First-principles data

* Bi$_{14}$Mg$_{3}$Ni$_{5}$As$_{2}$O$_{48}$ (P2): r2SCAN+U (remark: the magnetic order is undecided) magnitude of the spin polarisation of the Fermi-level density of states 1 %, magnetic energy difference ΔE = E$_{other}$ − E$_{FM}$ (lowest-energy other order) -8 meV per magnetic atom
* LiPrCo$_{26}$Ni$_{14}$Al$_{4}$B$_{12}$ (R3m): r²SCAN (remark: 4f moments left out) magnitude of the spin polarisation of the Fermi-level density of states 32 %, magnetic energy difference ΔE = E$_{other}$ − E$_{FM}$ (lowest-energy other order) 11 meV per magnetic atom